At the DFT (r2SCAN) level, bismuth on the niobium sublattice at the γ_us configuration for (110) slip by 1/2[1-11] in cubic Nb (space group Im-3m) (remark: not checked against measurements) shows a segregation energy at the site closest to the fault plane (negative = bound) of -0.002 eV and a change in fault energy per 1% of sites, estimated for a dilute random solid solution of 16.9 mJ/m².
At the PBEsol on rescaled r2SCAN geometries (VASP) level, nitrogen on an arsenic site at an antiphase domain boundary lying on (110) in cubic GaAs (space group F-43m) (after sliding sideways from the ideal structure, charge 0) (remark: not checked against measurements; the reference site may not be converged) shows a segregation energy at the site closest to the fault plane (negative = bound) of 0.330 eV and a ΔE_seg (most favorable site near the fault, negative = segregation favored) of -0.182 eV.
According to DFT (r2SCAN), silicon on the copper sublattice at the γ_us configuration for (111) slip by 1/6[11-2] in cubic Cu (space group Fm-3m) (remark: not checked against measurements) has a segregation energy at the site closest to the fault plane (negative = bound) of -0.062 eV and a change in fault energy per 1% of sites, estimated for a dilute random solid solution of -4.8 mJ/m².
At the r2SCAN+rVV10 on rescaled rev-vdW-DF2 geometries level, As in place of one Ta atom 3.3 Å below the Si-terminated TaSi2(10-12) surface (remark: the same calculation in rev-vdW-DF2 missed its lab check on pure metals; metastable, as a structure with a displaced host atom lies lower; reference state: metastable, as a structure with a displaced host atom lies lower) shows a seg. energy (ref. like site at depth 4.2 Å, negative favors this site) of -0.33 eV.
According to r2SCAN (VASP), Sb-site Ge at the (111) ISF in cubic InSb (space group F-43m) (charge -1) (remark: not checked against measurements; uncertain by about 0.005 eV from the potential step across the fault) has a dopant segregation energy at the site closest to the fault plane, taken from the side of the polar fault with the lower dopant energy, negative values meaning segregation is favored of 0.040 eV and a dopant segregation energy at the most favorable site near the fault, taken from the side of the polar fault with the lower dopant energy, negative values meaning segregation is favored of 0.012 eV.
According to HSE06 on r2SCAN geometries (VASP), substitutional Zr on the Ge site at the I3 (T2) (0001) stacking fault in hexagonal Ge (space group P63/mmc) (charge 0) (remark: not checked against measurements; a lower structure may be missing) has a segregation energy at the site closest to the fault plane (negative = bound) of 0.337 eV and a ΔE_seg (most favorable site near the fault, negative = segregation favored) of -0.005 eV.
At the r2SCAN+rVV10 on rescaled rev-vdW-DF2 geometries level, Pt in place of one Si atom 0.6 Å below the Co/Si-terminated CoSi(100) surface (remark: the same calculation in rev-vdW-DF2 missed its lab check on pure metals; the slab may have a lower magnetic state) shows a seg. energy (ref. like site at depth 4.4 Å, negative favors this site) of -0.68 eV.
According to RPBE on rescaled r2SCAN geometries (VASP), Ru_Al at the (111) CTB in cubic Al (space group Fm-3m) (remark: not checked against measurements; the reference site may not be converged) has a segregation energy at the site closest to the fault plane (negative = bound) of 0.022 eV and a ΔE_seg (most favorable site near the fault, negative = segregation favored) of -0.013 eV.
According to r2SCAN+rVV10 on rescaled rev-vdW-DF2 geometries, F in place of one Si atom 2.6 Å below the Si/Ti-terminated Ti5Si3(0001) surface (F relaxes off the site) (remark: the same calculation in rev-vdW-DF2 missed its lab check on pure metals; the slab may have a lower magnetic state; reference state: run without spin, though it may be magnetic) has a seg. energy (ref. like site at depth 5.1 Å, negative favors this site) of -0.22 eV.
According to PBEsol on r2SCAN geometries, palladium on the tungsten sublattice at the (110) stacking fault in tetragonal WSi2 (space group I4/mmm) (with a shift of 1/4[1-11]) (remark: not checked against measurements) has a segregation energy at the site closest to the fault plane (negative = bound) of 0.461 eV and a ΔE_seg (most favorable site near the fault, negative = segregation favored) of -0.253 eV.
At the DFT (r2SCAN) level, Se_Te at the (111) CTB in cubic CdTe (space group F-43m) (a rotation twin, charge 0) (remark: not checked against measurements) shows a segregation energy at the site closest to the fault plane (negative = bound) of -0.002 eV and a change in fault energy per 1% of sites, estimated for a dilute random solid solution of 0.0 mJ/m².
According to rev-vdW-DF2, Cl in place of one Si atom 0.6 Å below the Ni-terminated δ-Ni2Si(100) surface (axes b < a < c, Cl relaxes off the site) (remark: this method missed its lab check on pure metals; reference state: metastable, as a structure with a displaced host atom lies lower) has a seg. energy (ref. like site at depth 3.5 Å, negative favors this site) of -3.33 eV.
According to PBEsol on r2SCAN geometries, Te-site Br at the (111) ISF in cubic ZnTe (space group F-43m) (charge +1) (remark: not checked against measurements) has a dopant segregation energy at the site closest to the fault plane, taken from the side of the polar fault with the lower dopant energy, negative values meaning segregation is favored of -0.006 eV.
At the HSE06 on r2SCAN geometries level, Ga-site Si at an IDB* on the (10-10) plane in hexagonal GaN (space group P63mc) (charge +1) (remark: not checked against measurements) shows a segregation energy at the site closest to the fault plane (negative = bound) of -0.026 eV and a ΔE_seg (most favorable site near the fault, negative = segregation favored) of -0.180 eV.
According to HSE06 on r2SCAN geometries, As on N's site at the inversion domain boundary of the type IDB* on (10-10) in AlN (space group P63mc) (charge 0) (remark: not checked against measurements) has a segregation energy at the site closest to the fault plane (negative = bound) of 0.131 eV and a ΔE_seg (most favorable site near the fault, negative = segregation favored) of -0.037 eV.
According to r2SCAN+rVV10 on rescaled rev-vdW-DF2 geometries, Hf_Si in RhSi(011) (MnP type, Si termination, depth 2.6 Å) (axes b < a < c) (remark: the same calculation in rev-vdW-DF2 missed its lab check on pure metals; reference state: a whole plane shifted sideways, so it may depend on the slab's size) has a seg. energy (ref. like site at depth 4.2 Å, negative favors this site) of -1.02 eV.
At the PBEsol on r2SCAN geometries level, sulfur on the molybdenum sublattice at the γ_us configuration for (112) slip by 1/2[11-1] in cubic Mo (space group Im-3m) (remark: not checked against measurements) shows a segregation energy at the site closest to the fault plane (negative = bound) of -1.465 eV.
According to PBEsol on r2SCAN geometries, V on Ta's site at the top of the slip by 1/2[1-11] on (110) in Ta (space group Im-3m) (remark: not checked against measurements; this method finds another magnetic state) has a segregation energy at the site closest to the fault plane (negative = bound) of -0.039 eV and a ΔE_seg (most favorable site near the fault, negative = segregation favored) of -0.012 eV.
At the DFT (r2SCAN) level, the O vacancy at the inversion domain boundary of the type IDB* on (10-10) in ZnO (space group P63mc) (charge 0) (remark: not checked against measurements) shows a segregation energy at the site closest to the fault plane (negative = bound) of -0.061 eV and a ΔE_seg (most favorable site near the fault, negative = segregation favored) of -0.091 eV.
According to r2SCAN (VASP), Be_In at the (111) CTB in cubic InP (space group F-43m) (a rotation twin, charge -1) (remark: not checked against measurements; uncertain by about 0.005 eV from the potential step across the fault) has a dopant segregation energy at the site closest to the fault plane, taken from the side of the polar fault with the lower dopant energy, negative values meaning segregation is favored of 0.039 eV and a dopant segregation energy at the most favorable site near the fault, taken from the side of the polar fault with the lower dopant energy, negative values meaning segregation is favored of 0.002 eV.
At the PBEsol on r2SCAN geometries level, Co substituting for Cd at the I2 intrinsic stacking fault on (0001) in hexagonal CdS (space group P63mc) (charge 0) (remark: not checked against measurements) shows a segregation energy at the site closest to the fault plane (negative = bound) of -0.025 eV.
At the r2SCAN (VASP) level, Sb-site As at the (111) ISF in cubic AlSb (space group F-43m) (charge 0) (remark: not checked against measurements) shows a segregation energy at the site closest to the fault plane (negative = bound) of 0.021 eV and a ΔE_seg (most favorable site near the fault, negative = segregation favored) of 0.007 eV.
At the DFT (r2SCAN) level, niobium on an aluminum site at an antiphase domain boundary lying on (112) in cubic RuAl (space group Pm-3m) (with a shift of 1/2[11-1], after sliding sideways from the ideal structure) (remark: not checked against measurements; may be too low, as whole planes slid) shows a segregation energy at the site closest to the fault plane (negative = bound) of 0.279 eV and a ΔE_seg (most favorable site near the fault, negative = segregation favored) of 0.249 eV.
According to RPBE on r2SCAN geometries, Zr_Ru at the (10-11) CTB in hexagonal Ru (space group P63/mmc) (remark: not checked against measurements; the reference site may not be converged) has a ΔE_seg (smaller-volume site in the fault plane, negative = segregation favored) of 0.287 eV and a ΔE_seg (most favorable site near the fault, negative = segregation favored) of -0.554 eV.